r²SCAN+rVV10 on rev-vdW-DF2 geometries predicts that an ordered monolayer of the phosphonic acid C10H6F17O3P (R-PO(OH)2 → RPO3H* + H*, R = 1H,1H,2H,2H-perfluorodecyl, H* on a surface anion) on bare tetragonal SrTiO3(001), SrO-ended (areal density 2.2 nm⁻², 2-molecule supercell) (remark: not checked against measurements; protons moved, so the layer isn't quite the equation's product; includes a rearrangement of the surface) has a reaction energy per molecule (from the uncoated surface and the gas, negative if favourable) of -4.42 eV. optB88-vdW on rev-vdW-DF2 geometries gives an ordered monolayer of the phosphonic acid C8H19O3P (R-PO(OH)2 → RPO3* + H2, R = octyl) on clean Al(111) single-crystal surface (areal density 4.15 nm⁻², 2-molecule supercell) (remark: not checked against measurements; a thicker slab binds a little more weakly) a reaction energy per molecule (from the uncoated surface and the gas, negative if favourable) of -4.26 eV. r²SCAN+rVV10 on rev-vdW-DF2 geometries predicts that an ordered monolayer of the amine C10H6F17N (R-NH2 → RNH2*, R = 1H,1H,2H,2H-perfluorodecyl) on bare Ag(111) (3.47 molecules per nm², 1 per cell) (remark: not checked against measurements) has a reaction energy per molecule (from the uncoated surface and the gas, negative if favourable) of -1.48 eV and a work function of the uncoated surface of 4.51 eV. optB88-vdW on rev-vdW-DF2 geometries predicts that an ordered monolayer of the amine C10H6F17N (R-NH2 → RNH2*, R = 1H,1H,2H,2H-perfluorodecyl) on pristine AlN(10-10) (areal density 3.24 nm⁻², 1-molecule supercell) (remark: not checked against measurements; protons moved, so the layer isn't quite the equation's product) has a reaction energy per molecule (from the uncoated surface and the gas, negative if favourable) of -3.80 eV.